Simulation summary

1. substitutional fluorine impurity (F_O) in an amorphous oxide of In and Ga in the atomic ratio 1:2, q = +1, fluoride, d(F–Ga) = 2.03 Å, d(F–In) = 2.16 Å, 2.43 Å: DFT (r2SCAN) (remark: a learned potential made the glass) highest local vibrational mode frequency of the defect (harmonic, frozen host) 408 cm^-1, Bader charge q$_{Bader}$ of that F -0.80 e
2. the gas-phase reaction CH2CHCHCH2 → CH2CHCCH2 + H: r²SCAN-D4//PBE0-D3(BJ) reaction enthalpy at 298 K 389.2 kJ/mol
3. zinc-blende GaAs (space group F-43m), Zr on Ga's site, with the pure elements as reservoirs: hybrid DFT (HSE06) (remark: a hybrid suits this metal reservoir poorly; not checked against measurements) formation energy with the Fermi level at midgap 0.65 eV, thermodynamically stable charge state at E$_F$ = E$_{VBM}$ + E$_g$/2 1 e, defect formation energy of the +1 charge state for E$_F$ at the valence band edge -0.03 eV, defect formation energy of the 0 charge state for E$_F$ at the valence band edge 1.02 eV
4. Cl-loss channel forming SiHBr$_2$⁻ in DEA to gaseous SiHClBr$_2$: r²SCAN-D4//ωB97X-D3(BJ) (remark: not checked against measurements) thermochemical threshold at 0 K 2.14 eV
5. Al(CH$_3$)$_3$Cl* + Rh(PF$_3$)$_2$* → Rh(CH$_3$)(PF$_3$)$_2$* + Al(CH$_3$)$_2$Cl* step on the (110) surface of RhAl with mixed Al/Rh termination: r²SCAN+rVV10//rev-vdW-DF2 (remark: the same calculation in rev-vdW-DF2 missed its lab check; a pose with a barely broken bond is lower; only an estimate, as no saddle converged; further bonds break past the saddle) activation energy E$_a$ (reference: reactants adsorbed separately) 1.36 eV
6. amorphous SiO$_2$ structure of typical density obtained via bond-switching moves, reaction Si-O + H2O → Si-OH + H-O of one molecule with one Si-O bond, a single typical 1.61 Å bond between the attacked Si (bound to 4 O) and the leaving O (bound to 2 Si, bond angle 166°): r²SCAN+rVV10 (remark: the glass is a bond-switching model) ΔE$_{ZPE}$ (free gas + empty glass → pre-reactive complex) 0.06 eV
7. amorphous Al$_2$O$_3$ surface with OH at an areal density of 7.2 nm⁻², surface Al atom (bonded to 5 O, and to N of the adsorbate; 1.8 Å below the adsorbate-free surface's top heavy atom) beside intact adsorbed NMe3, areal coverage of 0.90 per square nanometer: r²SCAN on r²SCAN+rVV10 geometries (remark: one small patch, and a learned potential made the glass; the surface is metastable, as it has a lower form) ground-state QTAIM charge of Al 2.51 e, final-state partial charge on Al from Bader analysis, including the charge of the core hole 2.90 e
8. Br–I pair (neutral atoms, isolated), lowest state found, impact parameter b = 0, vs. E$_{cm}$: scalar-relativistic LDA (remark: not checked against measurements) internuclear separation at closest approach for E = 1000 eV 0.683 Å, internuclear separation at closest approach for E = 3000 eV 0.4799 Å